{"compound": "mercury tin fluoride (HgSnF6)", "space_group": "R-3", "system": "lattice fixed to that of HgPbF6", "method": "vdW-DF2", "computed E_g [eV]": 2.2}
{"compound": "ordered Mg0.75Zn0.25Te", "space_group": "P-43m", "system": "(111) in-plane biaxial strain of +4.5%, no out-of-plane cell relaxation", "method": "r²SCAN", "computed E_g [eV]": 2.0}
{"compound": "ordered Hf0.5Ti2.5WZn2", "space_group": "I4/mmm", "method": "r2SCAN+D3(BJ)", "computed E_g [eV]": 0.0}
{"compound": "LaCu2BiO2S2", "space_group": "P4mm", "system": "lattice fixed to that of LaCu2BiO2Se2", "method": "HSE", "computed E_g [eV]": 1.1}
{"compound": "ZrTiS6", "space_group": "Pm", "method": "LDA", "computed E_g [eV]": 0.4}
{"compound": "RbH2SI", "space_group": "Pmma", "method": "HSE", "computed E_g [eV]": 4.8}
{"compound": "rutile HfO2", "space_group": "P42/mnm", "system": "(001) in-plane biaxial strain of +2%, no out-of-plane cell relaxation", "method": "HSEsol", "computed E_g [eV]": 5.3, "experimental value": "unstrained HfO2 (amorphous): band gap 5.7 eV (electron energy loss spectroscopy)"}
{"compound": "strontium magnesium copper arsenide (SrMgCu2As2)", "space_group": "P-3m1", "method": "HSE", "computed E_g [eV]": 0.5}